DFT results

| compound | space group | system | theory | remark | result |
|---|---|---|---|---|---|
| HF2⁻-mediated Al–O bond scission in the Al2O3 model cluster AlF2(H2O)-OAl(OH)2(H2O) in water | - | 3 additional explicit water molecules, 1 M etchant, pathway in which the metal first binds the incoming group | ωB97M-V/SMD//B3LYP-D4 | this method missed its lab check; the metal has fewer neighbors than in many solids, so may react far more easily than its film; the metal may hold too few waters; ωB97M-V's barriers on metals are below measured ones; forms with a further bridge, which can be much lower, were left out | electronic part (gas phase) of the Gibbs activation barrier at 25 °C -15.1 kJ mol⁻¹; implicit solvation contribution to the free energy barrier at 25 °C 39.2 kJ mol⁻¹; ZPE part of the Gibbs barrier (25 °C) 2.0 kJ mol⁻¹; ΔH‡_thermal (25 °C, excl. ZPE) -3.3 kJ mol⁻¹; −TΔS‡ at 25 °C 6.0 kJ mol⁻¹ |
| wurtzite ZnO | No. 186 | fluorine atom occupying an oxygen lattice site, defects of charge +1, no scattering by free electrons or holes, mean over crystal directions | r2SCAN + T-matrix and Boltzmann transport | this method missed its lab check on dopants that give free carriers; the defect's scattering is probably a little low | lattice thermal conductivity κ_L (300 K, 1e17 defects/cm³) 48.1 W/m-K; κ_lat(300 K) at a defect concentration of 1×10¹⁸ cm⁻³ 48.0 W/m-K; κ_ph (T = 300 K, n_def = 1 × 10¹⁹ cm⁻³) 47.0 W/m-K; κ_latt(300 K) at a defect concentration of 1×10²⁰ cm⁻³ 40.1 W/m-K; lattice thermal conductivity at 300 K for a defect concentration of 1 × 10²¹ cm⁻³ 22.6 W/m-K |
| clean Cu(111) | - | reaction [C5H7O2]* + HfCp(NMe2)3 → NMe2* + [C5H7O2]Hf(C5H5)(NMe2)2* (HfCp(NMe2)3 = (cyclopentadienyl)tris(dimethylamido)hafnium) at a full inhibitor layer of acetylacetone (enol) (bound by Hacac → C5H7O2* + ½ H2; 2.7 per nm²), less one molecule per cell,, 1.48 nm² supercell, gas pressure 10 Pa | transition-state theory on optB88-vdW//r2SCAN+rVV10 | not checked against measurements; a product has no bond to the surface, and might desorb; an unconfirmed saddle; the product can fall back, so it assumes a further step that takes 1 s; with estimated vibrations | log10 of the site-normalized net reaction rate in s⁻¹ at 150 °C, with competing channels neglected -1.2; log10 of the site-normalized net reaction rate in s⁻¹ at 250 °C, with competing channels neglected -1.9; log10 of the site-normalized net reaction rate in s⁻¹ at 350 °C, with competing channels neglected -2.8 |
| gas-phase reaction cyclo[C(CH3)(SiCl3)CHCHCHCH] → MeCp + SiCl3 | - | - | ωB97M(2)//PBE0-D3(BJ) | not checked against measurements | ΔH_rxn at 298 K 309.3 kJ mol⁻¹ |